- bare Cu(111) surface, surface Cu atom (bonded to 9 Cu, and to Zr of the adsorbate; 0.1 Å above the adsorbate-free surface's top heavy atom) beside intact adsorbed Zr(NMe2)4, θ = 0.67 nm⁻²: r2SCAN+rVV10 lower end of the Cu–Cu bond-length range 2.46 Å, upper end of the Cu–Cu bond-length range 2.59 Å, Cu(surface)-Zr(adsorbate) bond distance 3.04 Å